Computed values

At the LAK on r2SCAN geometries level, a Zn atom (neighbours O at 1.75 and 1.76 Å; nearest metal Zn at 2.78 Å; 2.42 Å from the defect) at an O vacancy (charge +2; the missing O was bonded to 4 Zn; nearest metals Zn at 2.3 Å, Zn at 2.4 Å, Zn at 2.6 Å, Zn at 3.3 Å and Zn at 3.4 Å) in a-GaZnO (Ga:Zn = 1:5) (remark: such values missed their lab check; a learned potential made the glass) shows a ⁶⁷Zn quadrupole coupling C_Q (eQV_zz/h) of -61.8 MHz and an EFG tensor asymmetry of 0.10.